r2SCAN meta-GGA gives a neutral N vacancy (site 4 of 6) in Ga2B5N6As (space group Cm) (42-atom cell, from the pure elements) a ΔE_f of 2.45 eV.